Relaxed structures from a DFT study of these cases:
- Al on Ga's site with added F near the interface of amorphous Al2O3 on amorphous InGaZnO4
- Al on Ga's site near the interface of amorphous Al2O3 on amorphous InGaZnO4

They can include metastable forms and reference structures, such as a clean host or a free molecule. Learned potentials proposed many of the starting structures, and made any amorphous part.

A periodic cell (Al53FGa19In20O158Zn20, charge -1), relaxed in r2SCAN:
271
Lattice="11 0 0 0 11 0 0 0 25.6374" pbc="T T T"
O 7.587 9.468 0.222
O 0.299 9.906 0.23
Ga 8.309 3.746 0.307
In 2.576 3.942 0.482
Zn 6.953 0.242 0.673
Zn 3.567 0.536 0.689
O 5.722 7.174 0.661
Ga 5.7 5.287 1.075
O 8.97 5.325 1.092
In 3.588 7.503 1.081
O 1.399 7.707 1.133
In 9.428 9.079 1.053
O 5.843 3.218 1.167
In 10.954 6.134 1.179
O 3.845 5.377 1.3
O 3.087 2.205 1.634
O 9.099 2.656 1.594
Zn 0.002 2.881 1.636
O 3.364 9.792 1.575
O 0.418 0.958 1.731
Zn 1.487 9.636 1.836
O 0.936 4.462 2.179
O 5.824 0.276 2.329
O 9.66 7.533 2.539
O 8.814 10.588 2.454
Ga 5.815 2.105 2.567
O 6.401 5.537 2.858
Zn 8.454 5.804 2.959
Ga 10.388 0.286 3.085
O 4.308 7.683 3.084
Ga 2.853 2.022 3.431
Zn 8.879 2.86 3.502
O 0.419 9.714 3.487
In 4.293 9.863 3.475
O 1.078 6.71 3.701
O 7.188 2.067 3.793
O 4.61 2.662 3.885
Zn 4.999 4.678 3.976
Ga 1.344 4.862 3.97
Ga 10.759 7.969 3.975
O 2.911 0.339 4.097
In 7.405 10.916 4.128
O 9.371 4.54 4.241
Zn 2.902 7.1 4.295
In 6.053 7.311 4.278
O 1.631 2.988 4.355
O 6.058 9.376 4.426
O 10.115 1.452 4.473
O 3.212 5.163 4.55
O 7.944 6.872 4.992
Zn 1.63 10.193 5.025
O 2.977 8.829 5.121
Ga 5.705 2.406 5.517
O 6.185 4.209 5.514
O 8.784 10.05 5.477
Zn 0.126 2.947 5.668
O 10.673 8.113 5.774
O 6.618 0.894 5.931
O 0.854 4.901 5.883
In 8.303 4.958 5.958
O 5.038 6.816 6.076
In 2.788 4.035 6.383
In 9.783 0.538 6.492
O 4.132 2.314 6.576
In 8.684 8.22 6.593
O 0.835 10.744 6.701
Zn 0.311 6.522 6.753
In 3.892 8.292 6.94
O 9.703 2.626 6.991
Zn 2.713 0.933 7.144
O 1.48 2.524 7.176
O 4.186 10.415 7.248
Zn 5.649 5.388 7.329
O 9.421 6.278 7.37
O 1.76 7.657 7.605
In 6.393 10.809 7.658
O 7.428 4.411 7.772
O 7.058 8.793 7.787
Ga 0.826 9.275 7.86
O 4.004 4.503 7.999
O 8.46 0.4 8.151
In 8.089 2.534 8.495
O 6.082 1.871 8.632
Ga 4.422 2.715 8.556
O 10.144 9.041 8.617
In 0.279 3.026 8.842
Zn 8.531 5.488 8.999
O 4.231 8.361 9.025
O 3.338 1.18 9.12
Ga 3.914 10.269 9.145
O 5.905 6.135 9.167
O 2.031 9.776 9.225
O 10.986 1.087 9.516
O 9.44 3.789 9.613
Zn 2.271 7.702 9.619
In 6.318 8.143 9.667
O 5.723 10.395 9.778
O 1.736 3.956 9.961
In 9.39 10.937 10.024
Ga 9.947 7.902 10.122
O 8.309 7.002 10.191
Zn 1.618 0.385 10.265
Ga 4.699 5.332 10.293
O 4.561 3.456 10.353
O 0.49 6.995 10.403
Zn 6.114 1.233 10.559
O 8.058 1.512 10.572
O 3.247 6.513 10.781
Ga 2.906 3.047 11.165
O 9.357 9.294 11.262
In 1.27 5.389 11.57
F 0.829 10.104 11.631
O 2.195 1.478 11.727
In 9.158 2.88 11.684
O 5.494 6 11.884
Zn 7.502 6.265 11.944
O 3.391 9.21 11.932
Al 4.246 7.515 11.998
O 5.84 8.491 11.956
O 10.96 3.72 12.123
O 5.213 1.198 12.239
O 8.139 4.541 12.417
O 2.869 4.292 12.485
Zn 4.952 10.306 12.454
O 10.089 1.202 12.79
Ga 0.925 1.376 13.048
Ga 9.714 8.91 13.039
Ga 1.978 9.385 13.107
O 8.257 7.686 13.243
Zn 4.319 5.095 13.433
O 0.473 8.27 13.427
O 3.601 7.042 13.515
O 0.58 5.62 13.626
Ga 5.864 2.102 13.673
O 7.724 2.219 13.832
Ga 6.644 8.405 13.757
Al 10.976 4.018 13.873
O 5.816 3.913 13.968
O 1.462 10.911 14.016
Al 7.726 4.077 14.07
O 6.231 10.169 14.07
O 0.999 2.677 14.336
O 9.453 9.933 14.528
Al 0.639 6.982 14.649
In 9.28 1.073 14.778
O 9.469 3.871 14.833
O 2.966 9.15 14.925
O 7.454 5.564 15.078
Al 3.633 7.483 15.265
O 5.755 7.609 15.256
O 5.297 1.462 15.363
O 4.136 5.686 15.535
O 10.194 7.221 15.606
O 1.971 6.741 15.716
Al 1.952 10.413 15.672
Al 6.176 10.942 15.652
O 3.057 3.394 15.877
Al 5.831 5.683 15.888
Al 9.81 8.971 15.983
Al 1.387 2.527 16.095
Al 8.639 6.48 16.072
O 7.822 0.283 16.221
Al 2.498 5.055 16.154
O 2.232 0.999 16.324
O 10.528 1.873 16.407
Al 4.588 2.755 16.429
O 0.693 4.264 16.423
O 8.194 8.247 16.376
O 0.423 9.663 16.381
Al 9.854 3.576 16.671
O 5.772 4.062 16.802
O 5.515 9.777 16.793
Al 6.505 8.232 16.924
O 8.095 2.773 17.22
O 8.921 5.128 17.216
O 3.951 7.702 17.294
O 6.652 6.401 17.396
Al 7.304 4.27 17.639
O 2.705 10.139 17.651
Al 7.916 1.127 17.772
O 4.294 1.908 17.938
O 2.581 5.234 17.919
Al 4.188 9.328 17.857
O 1.525 2.532 18.126
Al 0.946 9.565 18.09
Al 2.62 1.042 18.151
Al 2.758 6.903 18.35
O 10.274 3.472 18.54
Al 1.109 4.32 18.49
O 1.372 7.939 18.576
O 10.19 9.076 18.628
O 6.499 0.531 18.661
Al 10.894 1.786 18.725
O 6.746 8.517 18.714
O 9.334 0.794 18.767
O 0.869 0.177 18.871
O 0.084 5.744 18.868
Al 7.201 6.798 19.144
Al 9.449 5.027 19.23
O 7.467 4.704 19.346
Al 10.687 7.421 19.292
O 8.927 6.819 19.373
Al 5.116 1.498 19.477
O 4.554 9.349 19.642
Al 9.483 10.292 19.686
Al 6.389 9.972 19.796
O 3.34 0.858 19.895
O 3.467 6.769 19.97
O 1.835 4.264 20.312
O 5.957 6.384 20.351
O 0.433 1.885 20.51
O 5.982 2.788 20.461
O 7.992 10.18 20.534
Al 0.976 0.172 20.753
Al 6.159 4.615 20.774
Al 4.853 7.759 20.754
O 5.572 0.342 20.893
O 2.067 9.735 20.871
O 9.777 4.691 20.961
Al 2.94 5.46 21.021
O 0.117 7.447 21.018
Al 3.757 10.45 20.965
O 10.437 10.361 21.124
Al 1.311 3.02 21.451
O 6.21 8.766 21.474
O 4.374 4.565 21.613
Al 6.597 1.648 21.819
Al 0.08 5.755 21.819
Al 1.674 8.147 21.781
O 3.633 8.259 22.024
O 1.855 6.269 22.165
Al 7.596 9.605 22.153
O 8.265 2.327 22.253
O 7.189 4.844 22.3
Al 8.868 4.178 22.391
O 2.699 2.446 22.48
O 1.015 0.424 22.574
O 0.472 3.978 22.645
O 3.876 10.929 22.774
Al 4.146 3.367 22.9
Al 10.615 10.219 22.9
O 6.994 0.093 23.026
O 9.061 9.063 23.014
O 5.615 2.398 23.126
O 9.808 5.92 23.11
Al 2.482 0.858 23.317
O 0.764 8.82 23.287
O 5.034 6.424 23.61
Al 4.157 7.896 23.642
Al 6.587 5.746 23.708
Al 9.294 7.444 23.771
Al 5.356 10.816 23.752
Al 8.705 1.707 23.873
O 9.999 0.521 24.204
O 9.319 3.529 24.2
O 7.592 7.147 24.197
Al 0.102 3.942 24.329
O 5.372 9.11 24.262
O 4.059 3.473 24.671
O 2.841 8.033 24.772
O 2.167 0.549 24.981
Al 5.716 2.642 25.015
Al 1.057 8.374 25.019
O 6.702 4.593 25.093
O 5.204 0.808 25.229
O 7.507 1.946 25.182
O 0.996 5.154 25.22
O 10.271 7.653 25.244
Al 6.575 8.208 25.206
O 0.592 2.579 25.338
Al 0.456 0.743 25.5

A periodic cell (Al53FGa19In20O158Zn20, charge -1), relaxed in r2SCAN:
271
Lattice="11 0 0 0 11 0 0 0 25.6374" pbc="T T T"
O 7.603 9.482 0.23
O 0.296 9.912 0.242
Ga 8.307 3.743 0.324
In 2.585 3.94 0.498
Zn 6.92 0.243 0.648
Zn 3.58 0.525 0.67
O 5.733 7.185 0.662
Ga 5.711 5.297 1.087
O 8.99 5.315 1.102
In 3.599 7.511 1.076
O 1.407 7.709 1.118
In 9.435 9.085 1.082
O 5.872 3.214 1.178
In 10.969 6.132 1.16
O 3.855 5.386 1.302
O 3.099 2.189 1.626
O 9.083 2.644 1.616
Zn 10.986 2.872 1.648
O 3.371 9.783 1.567
O 0.415 0.953 1.754
Zn 1.497 9.632 1.838
O 0.947 4.447 2.165
O 5.789 0.271 2.281
O 9.686 7.513 2.534
O 8.855 10.543 2.55
Ga 5.835 2.082 2.571
O 6.422 5.535 2.869
Zn 8.479 5.78 2.973
Ga 10.429 0.279 3.147
O 4.357 7.688 3.081
Ga 2.881 1.999 3.425
Zn 8.881 2.819 3.534
O 0.458 9.694 3.502
In 4.345 9.868 3.452
O 1.12 6.689 3.672
O 7.192 2.006 3.818
O 4.632 2.648 3.887
Zn 5.038 4.665 4.001
Ga 1.369 4.842 3.957
Ga 10.794 7.937 3.964
O 2.945 0.32 4.112
In 7.497 10.899 4.242
O 1.656 2.968 4.344
O 9.364 4.506 4.259
Zn 2.939 7.087 4.273
In 6.094 7.315 4.298
O 6.109 9.385 4.42
O 10.119 1.428 4.543
O 3.237 5.149 4.543
O 7.98 6.872 5.015
Zn 1.668 10.147 5.034
O 3.029 8.803 5.119
Ga 5.727 2.374 5.525
O 6.217 4.171 5.529
Zn 0.117 2.895 5.647
O 8.835 10.079 5.651
O 10.707 8.065 5.753
O 0.856 4.865 5.861
O 6.644 0.881 5.999
In 8.301 4.955 5.977
O 5.087 6.779 6.097
In 2.794 4.001 6.351
O 4.135 2.289 6.564
In 9.852 0.502 6.744
Zn 0.329 6.486 6.741
In 8.751 8.204 6.673
O 0.915 10.699 6.736
In 3.939 8.262 6.937
Zn 2.755 0.887 7.086
O 9.708 2.62 7.062
O 1.486 2.499 7.165
O 4.176 10.366 7.295
Zn 5.655 5.379 7.394
O 9.45 6.219 7.382
O 1.813 7.608 7.594
In 6.425 10.787 7.72
O 7.423 4.43 7.812
O 7.032 8.745 7.785
Ga 0.868 9.214 7.874
O 3.986 4.487 7.987
O 8.453 0.387 8.354
In 8.043 2.55 8.549
O 10.16 8.878 8.477
O 6.04 1.867 8.648
Ga 4.394 2.705 8.55
In 0.237 3.061 8.784
Zn 8.53 5.524 9.036
O 4.212 8.295 9.043
O 3.329 1.141 9.087
Ga 3.897 10.185 9.197
O 10.941 1.049 9.34
O 5.918 6.093 9.278
O 1.972 9.719 9.343
Zn 2.264 7.555 9.581
O 9.448 3.831 9.658
In 6.315 8.143 9.682
O 5.709 10.37 9.779
Zn 1.636 0.52 10.002
O 1.654 3.909 10.028
Ga 9.99 7.913 10.084
O 8.319 7.075 10.213
In 9.378 0.176 10.38
O 4.479 3.438 10.364
Ga 4.677 5.296 10.357
O 0.479 6.9 10.375
Zn 6.037 1.195 10.578
O 7.932 1.696 10.624
O 3.228 6.46 10.814
Ga 2.856 3.007 11.204
O 9.775 9.351 11.27
O 2.154 1.372 11.623
In 1.161 5.316 11.635
In 9.122 3.011 11.716
O 5.875 8.335 11.917
O 3.406 9.257 11.879
O 5.376 5.905 12.028
Zn 7.44 6.381 11.985
Al 4.242 7.497 11.989
O 5.172 1.321 12.25
O 10.986 3.563 12.3
O 10.022 1.002 12.381
O 8.152 4.681 12.45
O 2.774 4.193 12.583
Zn 4.488 10.604 12.821
Ga 0.822 1.206 12.86
Ga 9.786 8.94 13.089
O 8.259 7.825 13.222
Ga 2.155 8.946 13.229
O 0.463 8.103 13.349
Zn 4.311 4.923 13.424
O 3.327 7.235 13.457
O 1.195 10.571 13.647
Ga 5.945 2.087 13.688
O 7.822 2.22 13.7
O 0.49 5.543 13.651
Ga 6.613 8.512 13.69
O 5.89 3.895 14.028
Al 0.043 3.911 14.1
Al 7.751 4.116 14.072
O 6.165 10.245 14.054
F 3.433 0.44 14.257
O 0.7 2.237 14.37
O 9.479 9.995 14.554
Al 0.574 6.909 14.672
In 9.337 1.113 14.766
O 9.402 3.763 14.879
O 2.924 9.113 15.011
O 7.485 5.613 15.063
O 5.717 7.621 15.193
Al 3.593 7.468 15.279
Al 2.002 10.593 15.281
O 5.489 1.562 15.442
O 4.116 5.669 15.365
O 1.945 6.696 15.704
O 10.188 7.272 15.662
Al 6.206 10.969 15.67
O 3.046 3.333 15.785
Al 5.826 5.716 15.799
O 0.674 4.204 15.98
Al 1.351 2.465 16.097
Al 2.456 4.996 16.059
Al 8.611 6.555 16.099
Al 9.851 9.052 16.068
O 7.864 0.323 16.216
O 8.178 8.322 16.34
O 0.507 9.744 16.255
O 2.125 0.937 16.364
Al 4.605 2.786 16.413
O 10.484 1.881 16.576
Al 9.767 3.572 16.699
O 5.72 4.153 16.804
O 5.516 9.778 16.765
Al 6.505 8.256 16.884
O 8.931 5.169 17.207
O 8.046 2.841 17.269
O 6.684 6.429 17.342
O 3.938 7.679 17.26
Al 7.261 4.365 17.629
Al 7.897 1.17 17.77
O 2.503 5.201 17.832
O 2.801 10.21 17.825
O 4.278 1.956 17.923
Al 4.213 9.309 17.856
Al 1.05 9.649 17.939
Al 2.628 1.049 18.148
O 1.536 2.6 18.063
Al 2.707 6.884 18.292
O 10.177 9.135 18.449
O 10.325 3.552 18.51
O 1.366 7.995 18.477
O 6.473 0.551 18.629
Al 10.87 1.801 18.616
Al 1.152 4.311 18.662
O 6.716 8.529 18.683
O 0.846 0.211 18.821
O 9.295 0.849 18.789
O 0.136 5.784 18.878
Al 7.204 6.831 19.132
Al 9.464 5.098 19.191
Al 10.716 7.495 19.211
O 7.467 4.792 19.334
O 8.95 6.887 19.298
Al 5.114 1.546 19.461
Al 9.501 10.307 19.616
O 4.572 9.361 19.655
Al 6.388 9.995 19.774
O 3.333 0.949 19.918
O 3.434 6.762 19.917
O 5.943 6.421 20.334
O 0.443 1.927 20.437
O 5.999 2.835 20.441
O 1.874 4.255 20.355
O 8.009 10.152 20.481
Al 0.978 0.206 20.693
Al 4.839 7.79 20.734
Al 6.166 4.658 20.782
O 5.585 0.384 20.869
O 9.769 4.757 20.922
O 2.09 9.779 20.863
Al 3.763 10.515 20.928
Al 2.946 5.498 21.046
O 0.129 7.518 20.953
O 10.453 10.363 21.064
Al 1.291 3 21.479
O 6.204 8.79 21.476
O 4.378 4.601 21.629
Al 6.61 1.689 21.806
Al 0.049 5.827 21.774
Al 1.676 8.192 21.759
O 3.615 8.211 22.015
O 1.809 6.287 22.146
Al 7.607 9.625 22.117
O 8.283 2.36 22.244
O 7.208 4.876 22.296
Al 8.904 4.214 22.383
O 1.005 0.485 22.52
O 2.691 2.48 22.515
O 0.391 3.959 22.628
O 3.878 10.941 22.747
Al 4.149 3.395 22.913
Al 10.619 10.252 22.856
O 7.002 0.115 22.99
O 9.069 9.09 22.986
O 5.626 2.433 23.113
O 9.8 5.97 23.072
Al 2.476 0.862 23.3
O 0.773 8.864 23.27
O 5.045 6.431 23.627
Al 4.164 7.9 23.637
Al 6.602 5.759 23.718
Al 5.364 10.824 23.717
Al 9.293 7.481 23.767
Al 8.719 1.734 23.866
O 10.011 0.536 24.182
O 9.317 3.555 24.216
O 7.6 7.168 24.202
Al 0.108 3.926 24.332
O 5.378 9.124 24.254
O 4.073 3.488 24.684
O 2.844 8.047 24.761
O 2.16 0.534 24.963
Al 5.727 2.656 25.013
Al 1.059 8.396 25.008
O 6.71 4.603 25.101
O 5.202 0.819 25.191
O 7.512 1.949 25.171
O 1.011 5.142 25.203
O 10.279 7.669 25.233
Al 6.58 8.226 25.209
O 0.586 2.569 25.351
Al 0.456 0.739 25.511

A periodic cell (Al53Ga19In20O158Zn20, charge +2), relaxed in HSE06:
270
Lattice="11 0 0 0 11 0 0 0 25.6374" pbc="T T T"
O 7.564 9.473 0.224
O 0.241 9.913 0.231
Ga 8.296 3.752 0.291
In 2.585 3.963 0.489
O 5.684 7.204 0.629
Zn 6.901 0.235 0.654
Zn 3.517 0.558 0.654
In 9.392 9.078 1.04
Ga 5.684 5.323 1.054
O 8.989 5.321 1.064
In 10.954 6.138 1.125
In 3.572 7.53 1.056
O 1.385 7.718 1.115
O 5.836 3.233 1.172
O 3.834 5.405 1.305
O 3.057 2.216 1.643
O 9.07 2.68 1.608
Zn 10.981 2.896 1.599
O 3.324 9.843 1.608
O 0.387 0.965 1.722
Zn 1.447 9.653 1.807
O 0.918 4.477 2.181
O 5.826 0.3 2.355
O 9.643 7.541 2.514
O 8.791 10.571 2.491
Ga 5.803 2.125 2.566
O 6.388 5.588 2.847
Zn 8.451 5.803 2.902
Ga 10.356 0.307 3.068
O 4.303 7.726 3.062
Ga 2.848 2.034 3.437
Zn 8.845 2.871 3.502
O 0.397 9.739 3.479
In 4.268 9.904 3.473
O 1.052 6.725 3.707
O 7.146 2.095 3.84
O 4.601 2.697 3.888
Zn 4.99 4.703 3.944
Ga 10.738 7.99 3.933
Ga 1.345 4.888 3.954
In 7.363 10.923 4.117
O 2.934 0.393 4.212
O 9.334 4.556 4.244
Zn 2.872 7.137 4.212
In 6.032 7.348 4.252
O 1.667 3.034 4.386
O 6.012 9.402 4.446
O 10.119 1.469 4.483
O 3.219 5.213 4.575
O 7.904 6.917 5
Zn 1.59 10.189 5
O 2.945 8.835 5.104
Ga 5.743 2.446 5.475
O 6.178 4.257 5.522
O 8.713 10.096 5.52
Zn 0.129 2.981 5.654
O 10.636 8.159 5.734
O 6.572 0.909 5.946
O 0.857 4.936 5.888
In 8.296 5.028 5.931
O 5.102 6.869 6.123
In 2.784 4.069 6.346
In 9.771 0.563 6.462
In 8.654 8.239 6.535
O 4.173 2.424 6.617
Zn 0.296 6.582 6.691
O 0.841 10.78 6.712
In 3.872 8.31 6.876
Zn 2.76 0.967 7.006
O 9.753 2.628 7.044
O 1.525 2.576 7.192
O 4.179 10.411 7.23
Zn 5.725 5.403 7.278
O 9.414 6.333 7.353
O 1.739 7.717 7.616
In 6.411 10.81 7.642
O 7.46 4.458 7.764
O 7.114 8.819 7.849
Ga 0.853 9.346 7.885
O 4.009 4.595 8.044
O 8.453 0.451 8.136
In 8.091 2.577 8.512
Ga 4.417 2.667 8.552
O 6.094 1.903 8.677
O 10.19 9.12 8.671
In 0.225 3.043 8.779
Zn 8.605 5.515 8.988
O 4.196 8.33 8.977
O 3.328 1.158 9.054
Ga 3.897 10.246 9.095
O 2.005 9.791 9.348
O 5.945 6.086 9.369
O 10.971 1.141 9.568
Zn 2.264 7.662 9.59
In 6.287 8.12 9.623
O 9.436 3.799 9.661
Ga 4.379 5.272 9.81
O 5.677 10.376 9.758
O 1.628 3.979 10.005
In 9.392 10.931 9.954
Zn 1.685 0.561 10.088
Ga 10.083 7.969 10.14
O 8.486 7.032 10.24
O 4.416 3.474 10.339
O 0.564 6.966 10.441
Zn 6.149 1.186 10.541
O 8.084 1.47 10.583
O 3.364 6.492 10.761
Ga 2.806 3.081 11.201
O 9.768 9.404 11.326
In 1.001 5.271 11.609
O 2.162 1.447 11.699
In 9.131 2.771 11.787
O 5.823 8.376 11.815
Al 4.188 7.607 11.87
O 3.312 9.205 11.934
Zn 8.234 6.307 12.037
O 5.228 1.142 12.207
O 10.897 3.596 12.306
O 8.087 4.522 12.417
Zn 4.997 10.259 12.395
O 2.692 4.31 12.54
O 10.1 1.014 12.813
Ga 0.902 1.343 13.033
O 4.935 6.34 13.07
Ga 9.763 9.068 13.142
O 8.296 7.822 13.227
Ga 2.116 9.283 13.313
O 0.523 8.303 13.412
O 3.817 7.19 13.55
O 0.284 5.668 13.577
Ga 5.926 1.975 13.653
O 7.772 2.163 13.713
Zn 4.103 4.595 13.734
Ga 6.567 8.251 13.736
O 5.827 3.776 13.967
O 6.175 10.038 14.037
O 1.53 10.86 13.966
Al 0.007 4.003 14.118
Al 7.7 4.041 14.08
O 0.995 2.553 14.343
Al 0.551 6.984 14.64
O 9.505 9.948 14.69
In 9.296 1.076 14.824
O 9.383 3.737 14.872
O 7.463 5.581 15.036
O 3.028 9.115 14.974
O 5.292 1.39 15.327
O 5.744 7.581 15.33
Al 3.689 7.469 15.432
O 4.123 5.669 15.535
O 1.989 6.713 15.544
Al 6.157 10.862 15.625
O 10.187 7.235 15.682
Al 1.995 10.42 15.708
O 3.096 3.409 15.78
Al 5.845 5.684 15.872
O 0.66 4.284 16.032
Al 1.401 2.52 16.082
Al 2.429 5.045 16.123
Al 8.61 6.488 16.118
O 7.771 0.319 16.189
Al 9.836 8.97 16.172
O 2.273 1.014 16.307
Al 4.611 2.723 16.396
O 8.183 8.246 16.407
O 0.506 9.636 16.369
O 10.543 1.869 16.475
Al 9.785 3.543 16.696
O 5.792 4.046 16.742
O 5.505 9.728 16.793
Al 6.52 8.215 16.965
O 8.912 5.11 17.209
O 8.083 2.77 17.274
O 3.888 7.674 17.317
O 6.67 6.364 17.392
O 2.737 10.142 17.614
Al 7.282 4.279 17.657
Al 7.87 1.111 17.773
O 4.303 1.934 17.921
O 2.459 5.234 17.87
Al 4.196 9.306 17.889
O 1.542 2.598 18.039
Al 2.638 1.069 18.14
Al 0.994 9.574 18.081
Al 2.714 6.87 18.405
O 10.32 3.504 18.504
O 10.163 9.085 18.49
Al 10.882 1.774 18.621
O 1.358 7.946 18.584
O 6.467 0.502 18.653
O 9.324 0.774 18.715
Al 1.125 4.298 18.68
O 6.696 8.476 18.735
O 0.892 0.202 18.803
O 0.093 5.742 18.902
Al 9.439 5.042 19.23
Al 7.188 6.765 19.173
O 8.925 6.833 19.325
Al 10.674 7.429 19.28
O 7.459 4.728 19.354
Al 5.113 1.497 19.475
Al 9.463 10.278 19.636
O 4.528 9.335 19.651
Al 6.362 9.954 19.821
O 3.344 0.864 19.86
O 3.46 6.721 19.982
O 0.452 1.91 20.417
O 1.867 4.24 20.36
O 5.939 6.373 20.372
O 5.972 2.793 20.455
O 7.987 10.157 20.503
Al 0.963 0.194 20.703
Al 6.136 4.61 20.813
Al 4.843 7.751 20.775
O 2.051 9.758 20.837
O 5.558 0.346 20.888
O 9.757 4.707 20.95
O 0.091 7.477 21.002
Al 3.741 10.461 20.957
Al 2.938 5.462 21.096
O 10.441 10.351 21.051
Al 1.279 2.985 21.48
O 6.194 8.783 21.458
O 4.365 4.558 21.658
Al 6.59 1.659 21.818
Al 0.043 5.78 21.816
Al 1.646 8.176 21.774
O 3.598 8.265 22.008
Al 7.585 9.618 22.14
O 8.249 2.345 22.244
O 1.806 6.289 22.162
O 7.173 4.849 22.315
Al 8.858 4.196 22.398
O 0.973 0.478 22.51
O 2.672 2.447 22.502
O 0.424 3.974 22.631
O 3.846 10.938 22.756
Al 4.129 3.344 22.922
Al 10.591 10.241 22.852
O 6.988 0.109 23.003
O 9.055 9.077 22.979
O 5.59 2.369 23.131
O 9.776 5.937 23.091
Al 2.439 0.844 23.298
O 0.755 8.869 23.267
O 5.028 6.478 23.581
Al 4.139 7.941 23.634
Al 6.568 5.772 23.708
Al 5.339 10.86 23.724
Al 9.274 7.464 23.755
Al 8.683 1.719 23.859
O 9.978 0.528 24.165
O 9.301 3.54 24.196
O 7.575 7.175 24.183
O 5.358 9.153 24.237
Al 0.09 3.924 24.321
O 4.056 3.475 24.685
O 2.824 8.074 24.765
O 2.114 0.521 24.953
Al 5.706 2.647 25.024
Al 1.032 8.407 25.002
O 6.683 4.626 25.103
O 5.183 0.815 25.231
O 7.491 1.963 25.174
O 1.002 5.119 25.213
O 10.264 7.664 25.218
Al 6.547 8.232 25.177
O 0.556 2.562 25.326
Al 0.409 0.741 25.483
